formula	symmetry	system	functional	remark	result
Mn8InSn3S16	Pmmm	u: 4.0, double counting: fixed, bands: r2scan, kelvin: 600	r2SCAN+DMFT at 600 K with U = 4 eV and a fixed double counting, paramagnetic, with an assumed rate for phonons	-	paramagnet's resistivity at 600 K by DMFT 763 μΩ cm; paramagnet's Seebeck coefficient at 600 K by DMFT 39 μV/K
V2Fe4GeSi	R-3m	double counting: fixed, bands: pbesol, kelvin: 600	PBEsol+DMFT at 600 K with a fixed double counting, paramagnetic, with an assumed rate for phonons	with mostly assumed scattering	paramagnet's resistivity at 600 K by DMFT 137 μΩ cm; paramagnet's Seebeck coefficient at 600 K by DMFT -37 μV/K
rhombohedral Ba4CrHfMo2O12	R-3m	j: 0.3, double counting: following, bands: r2scan, kelvin: 600	r2SCAN+DMFT at 600 K with J = 0.3 eV, paramagnetic, with an assumed rate for phonons	-	paramagnet's resistivity at 600 K by DMFT 278 μΩ cm
rhombohedral Bi4Ru3IrO14	R-3m	u: 6.2, j: 0.8, double counting: following, bands: r2scan, kelvin: 600	r2SCAN+DMFT at 600 K with U = 6.2 eV and J = 0.8 eV, paramagnetic, with an assumed rate for phonons	-	paramagnet's resistivity at 600 K by DMFT 432 μΩ cm
orthorhombic Ti2MnCo3Sb3	Imm2	j: 1.1, double counting: fixed, bands: r2scan, kelvin: 600	r2SCAN+DMFT at 600 K with J = 1.1 eV and a fixed double counting, paramagnetic, with an assumed rate for phonons	-	paramagnet's resistivity at 600 K by DMFT 558 μΩ cm; paramagnet's Seebeck coefficient at 600 K by DMFT -43 μV/K
rutile CrO2	P4_2/mnm	j: 0.25, double counting: following, bands: r2scan, kelvin: 600	r2SCAN+DMFT at 600 K with J = 0.25 eV, paramagnetic, with an assumed rate for phonons	-	paramagnet's resistivity at 600 K by DMFT 279 μΩ cm; paramagnet's Seebeck coefficient at 600 K by DMFT -9 μV/K